Computed values

At the rev-vdW-DF2 level, the reaction Al(N(CH3)2)Cl* → AlCl* + N(CH3)2* on Al-terminated NiAl(100) (remark: this method puts whole depositions too far uphill) shows a reaction energy at infinite separation of the adsorbed species of -0.14 eV.

At the r²SCAN+rVV10 level, the reaction B-C + CH3OH → B-OCH3 + H-C of one molecule with one B-C bond in amorphous SiBCN containing 8 atomic percent hydrogen (modeled as Si28B24N54C8H10) (at one representative 1.6 Å B–C bond, attacked B coordinated by 2 N and 1 C, leaving C by 2 B and 2 Si at 92°, 118° and 121° to that bond) (remark: this method missed its lab check on reaction energies; the glass is a bond-switching model; this glass's gap and easiest reactions may be those of defects) shows a reaction energy ΔE referenced to the isolated molecule and the bare glass, negative if favorable of 1.33 eV.

At the RPBE//rev-vdW-DF2 level, Hf(NH3)F3(a) → Hf(NH3)F2(a) + F(a) on HfN(100)-Hf/N (remark: this method puts whole depositions too far uphill) shows a reaction energy at infinite separation of the adsorbed species of -0.15 eV.

At the ωB97M-V//r²SCAN+rVV10 level, the ligand transfer F* + In(CH3)3 → CH3* + InF(CH3)2, which hands CH3 to a top Li atom (originally bonded to 5 F) on LiF(100) (1.18 nm² supercell) (remark: not checked against measurements; the ligand ends on another atom) shows an E_rxn, isolated reactants to isolated products of 2.31 eV.

According to RPBE//r²SCAN+rVV10, the etch step *AuF + *F → AuF2(g) (the Au is an adatom, and takes F from the terrace) on Au(111) + 0.9 F nm⁻² (terrace) (1.16 nm² supercell) (remark: not checked against measurements) has a reaction energy to the adsorbed products, before desorption of -0.47 eV.

At the HSE06-D3(BJ)//r²SCAN+rVV10 level, the reaction SiH2Cl* + H* → SiH2* + HCl(g) (elimination from an adsorbed fragment; the group's Cl leaves with the other site's H) at the two atoms of one dimer (Ge-SiH2Cl and Ge-H) on otherwise H-saturated Ge(001)(2×1) (2.56 nm² supercell) (remark: not checked against measurements; the path's product lies well above the lowest) shows a reaction energy to the separated products of 2.60 eV, a reaction energy to the adsorbed products, before desorption of 2.30 eV and an E_des of the gaseous product of 0.30 eV.

According to RPBE//r²SCAN+rVV10, the reaction Hf(NMe2)4 → Hf(NMe2)3* + NMe2* (dissociative adsorption) on uncovered rutile SnO2(110) (1.29 nm² supercell) (remark: not checked against measurements; other bonds change too; sensitive to the slab's thickness) has a reaction energy relative to the separated reactants of -2.75 eV.

At the optB88-vdW//rev-vdW-DF2 level, CHOH* dissociation to HCO* + H* on the (110) face of Al-terminated D0₂₃ (ZrAl3-type) ZrAl3 (remark: not checked against measurements) shows a reaction energy at infinite separation of the adsorbed species of -0.80 eV.

According to RPBE//rev-vdW-DF2, *CH3OH → *CH3O + *H on Mo(321) predosed with fluorine to 10.8 atoms nm⁻² (supercell area of 1.11 nm²) (remark: not checked against measurements) has a reaction energy at infinite separation of the adsorbed species of -0.47 eV.

According to HSE06-D3(BJ)//r²SCAN+rVV10, the reaction H* + H* → H2(g) (recombinative desorption) at two neighbouring top atoms (Ga-H and Ga-H) on H-covered GaN(0001), with one Sc atom in the nearest like top site that isn't bonded to the site (0.75 ML H coverage, 1.05 nm² surface cell) (remark: not checked against measurements; the initial surface has a lower form) has a reaction energy to the separated products of 1.59 eV and a reaction energy to the adsorbed products, before desorption of 2.26 eV.

At the r²SCAN+rVV10//rev-vdW-DF2 level, the reaction AlCl2I* → AlCl2* + I* on Al/Cu-terminated η2-CuAl(001) (axes b < c < a) (remark: this method puts whole depositions too far uphill) shows a reaction energy at infinite separation of the adsorbed species of 0.08 eV.

According to HSE06-D3(BJ)//r²SCAN+rVV10, the reaction F* + H* → HF(g) (recombinative desorption) at an adatom and the nearest rest atom (Ge-F and Sn-H) on otherwise clean Ge(111)-(2×2) with adatoms (1.66 nm² supercell) (remark: not checked against measurements) has a reaction energy to the separated products of 0.71 eV, a reaction energy to the adsorbed products, before desorption of 0.46 eV and an E_des of the gaseous product of 0.25 eV.